DFT results

Within r2SCAN on r2SCAN+rVV10 geometries, a surface Zn atom (bonded to 3 O, and to N of the adsorbate; 1.2 Å below the adsorbate-free surface's top heavy atom) beside the adsorbed product of the step O-Ga(NMe2)2* + H2O → O-Ga(NMe2)(OH)* + HNMe2 (earlier: Ga(NMe2)3 monomer binds at O-H and loses NMe2 as HNMe2) on (0001)-oriented wurtzite-phase ZnO, surface-hydroxylated to 5.6 bridging OH groups/nm² (adsorption density 0.92 nm⁻²) (remark: the slab has an unscreened polarization field; the product may have lower forms) is found to have a Bader charge of Zn (ground state) of 1.25 e and a Bader charge of Zn (with the core hole, counting its charge) of 1.81 e.
Within r2SCAN on r2SCAN+rVV10 geometries, a Zn atom (bonded to 2 O of the surface) of the adsorbed product of the step O-ZnCl* + H → O-Zn* + HCl (earlier: ZnCl2 binds at O-H and loses Cl as HCl) on OH-terminated α-cristobalite SiO2(101) bearing 4.9 single Si–OH groups per square nanometer (adsorption density 0.61 nm⁻²) (remark: the product may have lower forms) is found to have a Bader charge of Zn (ground state) of 0.71 e, a Bader charge of Zn (with the core hole, counting its charge) of 1.37 e, a local spin moment of Zn (ground state) of 0.33 μB, a local spin moment of Zn (with the core hole) of 0.37 μB and an adsorbate's gain of Bader electrons with the core hole (which overstates the charge transfer) of 0.34.
Within r²SCAN, substitutional zinc on the iridium site (ZnIr) in IrAl in #221 is found to have a Bader charge of Zn of -0.26 e, a magnetic moment of Zn of 0 μB, a relaxation volume of 1.1 Å³, a shortest Zn-Al distance of 2.59 Å and a shortest Zn-Ir distance of 2.98 Å.
Within r2SCAN on r2SCAN+rVV10 geometries, a surface Zn atom (bonded to 4 O; 2.5 Å below the adsorbate-free surface's top heavy atom; one of 2 alike) beside the adsorbed product of the step O-InCl2* + H2O → O-InCl(OH)* + HCl (earlier: InCl3 monomer binds at O-H and loses Cl as HCl) on am-InGaZnO4 with a surface OH concentration of 6.9 per nm² (adsorption density 0.86 nm⁻²) (remark: one small patch, and a learned potential made the glass; the surface is metastable, as it has a lower form; the product may have lower forms) is found to have a Bader charge of Zn (ground state) of 1.30 e, a Bader charge of Zn (with the core hole, counting its charge) of 1.91 e and a range of the initial-state Zn 2p3/2 shifts over the like atoms (highest less lowest) of 0.10 eV.